compound  symmetry  system  functional  remark  calculated band gap [eV]  experimental value
hcp Al  P63/mmc  +3.6% shear strain between [0001] and [11-20]  WC  -  0.00  unstrained Al (Fm-3m): band gap 0 eV (a metal, no gap)
HfTiSnS6  P3m1, trigonal  -  B3LYP  -  1.69  -
FeTaTe3  P2_1/m, monoclinic  no spin  HLE17  -  0.00  -
C4F12O5Sb2  C2/c, monoclinic  at 1 GPa  r2SCAN+D4  -  4.92  -
BiSbOS2  Cmc2_1, orthorhombic  -  mBJ  -  1.47  -
Sr2CrTaO6  I4/m, tetragonal  -  r2SCANh  not the ground state  3.36  -
Sc2In2P3F3  C2, monoclinic  +3% uniaxial strain along [010], other dimensions held  BEEF-vdW  -  0.70  -
S  C2/c, monoclinic  +1.5% biaxial strain in the (100) plane, other dimensions held  TPSSh  -  2.99  unstrained S (native sulfur, Fddd): band gap 2.6 eV (approximate)
Ba2Li6In  P-3m1, trigonal  -  HSE  -  0.00  -
GaBr2  C2/m, monoclinic  -  evGW0@PBEsol  -  4.39  -
ordered Ge0.5Sn0.5C  P3m1, trigonal  -  r²SCAN  -  0.00  -
TiRuNi3Si3  Amm2, orthorhombic  -  r²SCAN  -  0.00  -
GaAs5Se6Te3  P3m1, trigonal  +1.5% biaxial strain in the (0001) plane  HSE06+D3(BJ)  -  0.57  -
NbSn2PtTe8  P2/m  -  rev-vdW-DF2  -  0.00  -
Zr2In2C  R-3m, rhombohedral  -  r2SCAN+SOC  -  0.00  -
In3GaN3Sb  P3m1, trigonal  +1% uniaxial strain along [0001]  HSE  -  0.00  -
Ba4SbTe2I  Cmme  -  HSE03  -  0.77  -
Li2SiSe3  Cc  -  HSE  -  3.60  -
LaAu2ScO4  C2/m  -  GW (G0W0@r2SCAN)  -  3.58  -
VRuNiSi3  Pmm2  -  HSE03  -  0.00  -
In4GaN4Bi  R3m, rhombohedral  -  BEEF-vdW  -  0.00  -
Fe6CSi2  P-62m, hexagonal  spins ferromagnetic  LDA  -  0.00  -
ordered VS0.25Se1.5Te0.25  Cm, monoclinic  -  rev-vdW-DF2  -  0.00  -
BaPd2Cd  Pmmn, orthorhombic  on the lattice of BaPd2Ga  HSE  -  0.00  -
Cd8SeS3Te4  Pm  at 4 GPa  HSE  -  0.94  -
K2IrCl2Br4  I4/mmm, tetragonal  -  r2SCAN+SOC  -  0.00  -
zinc-blende HgSe  F-43m  +2.4% shear strain between [110] and [001]  r²SCAN  -  0.00  unstrained HgSe (F-43m): band gap 0.0 eV (zero-gap material)
HfRuGe  Ima2, orthorhombic  -  HSE  -  0.00  -
HfTa2CrC3  R3m, rhombohedral  on the lattice of HfTa2NbC3  GGA-PBEsol  -  0.00  -
VOBr2  Immm, orthorhombic  spins alternating (001) planes  HSE06+D3(BJ)  -  1.15  -
GdPd2Ga3  P6/mmm, hexagonal  -  HSE  -  0.00  -
Rb2TeO2F4  I4/m  -1.5% uniaxial strain along [100]  DD-r2SCANH  -  8.72  -